Computed values

Pb4Sn3S6Se (Cm, monoclinic), pressurized to 2 GPa
functional: r2SCAN
volume: 25.4 Å³ per atom

Co2AgRu4 (Imm2)
functional: r2SCAN-L
magnetic moment: 0.38 μB per atom